When P21/c ZrO2 co-doped with 6.25% Y on the cation sublattice and 3.12% H on the anion sublattice (zero stress, one Zr30Y2O62H2 special quasirandom structure (SQS)) is calculated with r²SCAN+rVV10, the effective coordination number of H is 2.9 and the mean bond length of H is 2.138 Å.